First-principles data

Compound & Symmetry & System & Functional & Result \\
\hline
Al5 Ru1 & No. 164 & - & DFT (LDA) & density of states N(E) averaged over approximately E_F ± 0.2 eV 0.458 states/eV per atom \\
CuAg3Mo2Te8 & F222 & +2% biaxial strain in the (010) plane & r2SCAN+rVV10 & theoretical band gap 0.23 eV \\